First-principles data

- monoclinic O$_9$V$_2$Zn$_4$ (space group P2$_1$), $\mathrm{Zn_{V}}$ center, site 2a at 0.14 0.17 0.0: r²SCAN with HSE06 band edges unpaired electron count at charge +2 3, unpaired electron count at charge +1 0.00, unpaired electron count at charge 0 1, unpaired electron count at charge -2 1, unpaired electron count at charge -3 0.00
- hexagonal Ir$_2$Mg$_3$PtY$_3$ (space group P$\bar{6}$2m), (10$\bar{1}$0) surface plane, terminated by Y over Ir: r²SCAN directionally averaged tensile surface stress 0.5 N/m
- β-Si3N4 (space group P63/m), Ge on Si's site next to O on N's site: HSE06 complex binding energy (positive if bound) for ($\mathrm{Ge_{Si}}$–$\mathrm{O_{N}}$)[+] formed from $\mathrm{Ge_{Si}}$[0] + $\mathrm{O_{N}}$[+] 0.06 eV
- diamond cubic silicon, $\mathrm{Zn_{Si}}$–$\mathrm{S_{Si}}$: HSE06 (remark: shallow levels aren't counted) most positive stable charge state 1 e, lowest stable charge state q$_{min}$ 0 e
- monoclinic SrGa$_2$O$_4$ (strontium gallate) (space group P2$_1$/c), $\mathrm{Mg_{Ga}}$ center, site 4e at 0.4 0.63 0.59, in the growth that favours it most: r²SCAN with HSE06 band edges formation energy at the VBM for charge state +1 1.06 eV, formation energy at the VBM for charge state 0 1.52 eV, formation energy at the VBM for charge state -1 3.08 eV
- orthorhombic CsF$_2$H$_4$N (space group Pnma), $\mathrm{S_{F}}$ center, site 4c at 0.26 0.25 0.5: r²SCAN with HSE06 band edges (remark: further charges may be stable) no-phonon line energy for hole trapping by the defect in charge state -1 4.33 eV, lattice relaxation energy for hole capture by the -1 charge state 1.38 eV, mean phonon energy of the q → q + 1 hole-capture transition with q = -1 139 meV, classical activation barrier to radiationless hole capture at a centre of charge -1 1.57 eV, E$_{em}$ (radiative h⁺ capture, initial charge -1) 2.95 eV, spectral width of the emission at room temperature (h⁺ capture, initial q = -1) 1.04 eV
- orthorhombic Li$_2$GeO$_3$ (lithium metagermanate) (space group Cmc2$_1$), $\mathrm{C_{O}}$ center, site 4a at 0 0.37 0.86: r²SCAN with HSE06 band edges (remark: further charges may be stable) spectral width of the emission at room temperature (h⁺ capture, initial q = -1) 0.64 eV
- tetragonal EuGe$_3$Rh (space group I4mm), (001) surface plane, terminated by half a plane of Eu over Rh: r²SCAN workfunction 2.64 eV
- Y$_x$Ho$_{1-x}$N (x = 0.246) (space group Fm$\bar{3}$m), substitutionally disordered alloy: r²SCAN average first-neighbour Y–N interatomic distance 2.44 Å, average first-neighbour Ho–N interatomic distance 2.43 Å
- breyite (calcium metasilicate) (space group P$\bar{1}$), $\mathrm{V_{O}}$ center, site 2i at 0.41 0.38 0.41: DD-RSH-CAM (remark: further charges may be stable) (2+/0) charge transition level above the VBM 4.97 eV, (2+/0) charge transition level below the CBM 3.90 eV
- Hf$_{3.75}$Sc$_{1.25}$Ga$_3$ (space group P6$_3$/mcm), substitutionally disordered alloy: r²SCAN ΔE$_f$ -0.52 eV per atom
- (Bi$_x$Sb$_{1-x}$)$_2$S$_3$ (x = 0.625) (space group Pnma), substitutionally disordered alloy: r²SCAN+rVV10 ΔE$_f$ -0.40 eV per atom
- orthorhombic F$_5$HfRb (space group Cmce), $\mathrm{Ba_{Rb}}$ center: r²SCAN with HSE06 band edges (remark: further charges may be stable) no-phonon line energy for hole trapping by the defect in charge state 0 7.39 eV, lattice relaxation energy for hole capture by the 0 charge state 1.56 eV, mean phonon energy of the q → q + 1 hole-capture transition with q = 0 55 meV, lower bound on the Huang–Rhys factor S for hole capture in charge state 0 28.1, classical activation barrier to radiationless hole capture at a centre of charge 0 5.45 eV, E$_{em}$ (radiative h⁺ capture, initial charge 0) 5.83 eV
- AgMg2InSe4 (space group I-42m), (110) surface, ending in AgInSe2 over Mg2Se2, from the bulk band edges: HSE06 E$_{vac}$ − E$_{VBM}$ 6.50 eV
- monoclinic MgO$_4$Te (space group P2/c), $\mathrm{Li_{Mg}}$ center: r²SCAN with HSE06 band edges (remark: further charges may be stable) zero-phonon transition energy for electron capture by the q = 0 defect 2.26 eV, Franck–Condon relaxation energy on electron trapping by the 0 charge state 1.13 eV, mean phonon energy of the q → q − 1 electron-capture transition with q = 0 64 meV, lower limit of the Huang-Rhys parameter for electron capture at q = 0 17.7, classical barrier for nonradiative electron capture in the 0 charge state 0.28 eV, PL band maximum ħω_max for radiative capture of a CBM electron in charge state 0 1.13 eV
- Pb (space group Fm-3m), (110) surface, ending in Pb over Pb: r²SCAN surface energy 0.34 J m-2 [lab value: Pb (fcc, Fm-3m): mean surface energy = 0.56 J/m²]
- beta-niobium oxynitride, $\mathrm{Nb_{i}}$ center: r²SCAN with HSE06 band edges (remark: further charges may be stable) unpaired electron count at charge +5 0.00, unpaired electron count at charge +4 1, unpaired electron count at charge +3 0.00, unpaired electron count at charge +2 1, unpaired electron count at charge +1 0.00
- K3Al2As3 (space group P21/m), Ba on K's site, site 2e at 0.95 0.25 0.58, in the growth that favours it most: r²SCAN+rVV10 with HSE06 band edges (remark: further charges may be stable) formation energy (E$_F$ = E$_g$/2) 0.25 eV
- chalcopyrite CdSb$_2$Si, $\mathrm{Sb_{Cd}}$ center, in the growth that favours it most: r²SCAN+rVV10 with HSE06 band edges (remark: further charges may be stable) formation energy (E$_F$ = E$_g$/2) 1.71 eV
- orthorhombic H$_6$Li$_3$Rh (space group Pnma), (001) surface plane, terminated by H over half a plane of Li and 2 H: r²SCAN perpendicular relaxation of the outermost hydrogen atoms away from the slab's central plane -0.09 Å
- orthorhombic Si$_2$ON$_2$ (disilicon dinitride oxide) (space group Cmc2$_1$), $\mathrm{Ti_{i}}$ center: DD-RSH-CAM spectral width of the emission at room temperature (h⁺ capture, initial q = +1) 0.65 eV
- CaGe(BO3)2 (space group R-3), self-trapped electron: r²SCAN trapping energy E$_{trap}$ 0.91 eV, level depth from the CBM (E$_{CBM}$ − E) 2.78 eV, lattice deformation energy 1.87 eV, hopping energy barrier E$_{hop}$ 0.59 eV
- monoclinic La$_2$SiO$_5$ (lanthanum oxyorthosilicate) (space group C2/c), $\mathrm{N_{O}}$ center, site 8f at 0.2 0.44 0.43: r²SCAN with HSE06 band edges unpaired electron count at charge +1 2, unpaired electron count at charge 0 1, unpaired electron count at charge -1 0.00
- zincblende cadmium sulphide (space group F$\bar{4}$3m), self-trapped hole (STH): r²SCAN (remark: no self-trapped carrier was found) trapping energy E$_{trap}$ 0.00 eV